Simulation summary

At the r²SCAN+rVV10 with HSE06 band edges level, rhombohedral Cs2O(10-14) on a cubic SiGe(110) substrate, fit 2 shows a valence offset (film less substrate) of -0.392 eV and a conduction offset (film less substrate) of 0.867 eV. At the r²SCAN+rVV10 level, Fdd2 Sr3P4(010) on Pmn21 Cu3AsS4(010) shows a work of separation of 0.869 J/m², a shortest distance across of 2.18 Å and an interface dipole of -1.53 eV. At the r²SCAN+rVV10 level, the Mo0.25W0.75Se2/WSe2 vdW heterojunction shows a binding energy of 17.5 meV/Å², a spacing of 3.55 Å and an interface dipole of 0.0221 eV. According to r²SCAN+rVV10 with HSE06 band edges, trigonal ZrSe2(0001) on a rhombohedral InF3(0001) substrate has a valence offset (film less substrate) of 5.06 eV and a conduction offset (film less substrate) of -0.534 eV.